First-principles data

| Compound | Symmetry | Case | Functional | Remark | Result |
|---|---|---|---|---|---|
| cesium tin lead bromide (Cs4SnPb3Br12) | I4/m, No. 87 | - | mBEEF | - | mean electron mass 0.24 m_e |
| Ti3Mo3PtAl | R3 | Ga substituting for Al, 1 in 4 | r2SCAN meta-GGA | - | substitution energy 0.0 eV |
| YAu intermetallic | Cmcm, No. 63 | (1 0 0) facet, 11.1 Å film | r2SCAN meta-GGA | - | calculated band gap 0.0 eV |
| V2Sn2S5Se3 | Cm | sheet, 1 layer | rVV10 | doubtful | work function 5.8 eV |